Computed values

Formula, Space group, Method, Remark, Result
the (301)[010] symmetric tilt grain boundary in rutile SnO2, -, r2SCAN, -, shortest O-O distance 2.61 angstrom; d_min(O-Sn) 2.03 angstrom; shortest Sn-Sn distance 3.12 angstrom
Rh2O3, Pbcn, rev-vdW-DF2, -, minimum O-O distance 2.655 angstrom; shortest O-Rh interatomic distance 1.996 angstrom; minimum Rh-Rh distance 2.841 angstrom
monoclinic ZrO2, P21/c, rev-vdW-DF2, -, minimum O-O distance 2.556 angstrom; shortest O-Zr interatomic distance 2.059 angstrom; minimum Zr-Zr distance 3.353 angstrom
Ti3O, #163, rev-vdW-DF2, -, minimum O-O distance 2.959 angstrom; shortest O-Ti interatomic distance 2.105 angstrom; minimum Ti-Ti distance 2.795 angstrom
alpha-quartz SiO2, P3221, rev-vdW-DF2, -, minimum O-O distance 2.637 angstrom; shortest O-Si interatomic distance 1.623 angstrom; minimum Si-Si distance 3.066 angstrom
the (401)[010] symmetric tilt grain boundary in rutile TiO2, -, r2SCAN, may depend on the cell's size; a lower structure may exist; the boundary is a wide layer, shortest O-O distance 2.34 angstrom; d_min(O-Ti) 1.77 angstrom; shortest Ti-Ti distance 2.89 angstrom